* 6-cation-layer rutile (P42/mnm) TiO2(110) slab in vacuum, dopants in the second cation layer: 1 Mg for Ti and 1 O vacancy in a bare 2×1 cell of 38 Å²: LDA on r²SCAN+rVV10 geometries (remark: the same calculation in r2SCAN+rVV10 missed its lab check) segregation energy from the film's middle (negative if favorable) 0.182 eV per Mg